Simulation summary

## WMoO6, sheet, +3% biaxial strain in its plane
PBE results
remark: doubtful
work function: 7.86 eV

## VS2, sheet
optB88-vdW results
work function: 5.73 eV

## ordered Hf0.5Ti0.5SeTe, free-standing 2D crystal
PBE results
remark: doubtful
work function: 4.95 eV

## MoTeSe, sheet, on the lattice of SnTeSe
PBE results
work function: 5.00 eV

## ferrous iodide, free-standing 2D crystal, strained +1% along both in-plane axes
HSE06 results
remark: not the ground state; doubtful: this k-mesh is coarse for a metal
work function: 5.27 eV

## As1 Se4 V1, free-standing 2D crystal
HSE06 results
remark: doubtful: this k-mesh is coarse for a metal
work function: 5.42 eV

## WNbTe4, sheet, +2% biaxial strain in its plane
PBEsol results
work function: 5.05 eV

## ordered Hf0.5Ti0.5Se2, free-standing 2D crystal
LDA results
work function: 5.55 eV

## ordered Hf0.5Zr0.5SnTe4, free-standing 2D crystal, strained -0.75% along both in-plane axes
r²SCAN results
work function: 5.17 eV

## Nb1 Se1 Te1, free-standing 2D crystal, lattice fixed to that of MoSeTe
LDA results
remark: doubtful
work function: 5.46 eV

## S1 Se1 W1, free-standing 2D crystal
PBE+SOC results
remark: doubtful
work function: 4.93 eV

## ordered NiSe0.5Te0.5, free-standing 2D crystal
r²SCAN results
remark: doubtful
work function: 5.24 eV